DFT results

Within GGA-PBEsol, Na₂ZrO₃ (space group C2/c) is found to have a static k value of 7.7.

BaSrB₂Se₅ (space group P1) was studied in GGA-PBEsol, where its bulk modulus B0 equals 16 GPa.

Al₂HfN₂ (space group C2/m) was studied in r2SCAN+D3(BJ), where its volume equals 11.3 A^3/atom.

RbNaMgSe₂ (space group I4̄m2) (in the unit cell of RbNaCdSe₂) was studied in LDA, where its theoretical electronic band gap equals 1.72 eV.

Sc₃NiCu₂ (space group Cmmm) (at a pressure of 6 GPa) was studied in r²SCAN, where its electronic density of states near the Fermi level (within about 0.2 eV) equals 0.618 states/eV per atom.

Ti₂TaAl₃ (space group Pmmm) was studied in r²SCAN, where its electronic density of states near the Fermi level (within about 0.2 eV) equals 0.571 states/eV per atom, its free-carrier plasma energy averaged over all directions equals 4.615 eV and its direction-averaged ρλ equals 11.72 10⁻¹⁶ Ω m².

Within r2SCAN+rVV10, CoNi₂Al₃ (space group P3̄m1) is found to have an out-of-plane (c-axis) ρλ product of 7.871 10⁻¹⁶ Ω m².

Hf2Zr4TiVN4 (space group Imm2) was studied in HSE, where its theoretical electronic band gap equals 0.00 eV.

Within mBJ, Hf₃N₄ (space group R3̄m) is found to have a theoretical electronic band gap of 1.95 eV. When Hf3N4 (cubic (c-Hf3N4), I-43d) is measured, the band gap is 1.8 eV.

CrCoNi₃ (space group Cm) was studied in MEAM (force field), where its volume equals 11.1 A^3/atom.

Within MACE-MPA-0+D3(BJ) (machine-learned potential), Cd₂Mg₅Se₇ (space group R3m) is found to have a bulk modulus B0 of 49 GPa.

Within GGA-PBEsol, Ba2MgCa (space group Imm2) is found to have an electronic density of states near the Fermi level (within about 0.4 eV) of 1.088 states/eV per atom and a highest Γ-point phonon frequency of the simulation cell of 136.3 cm⁻¹.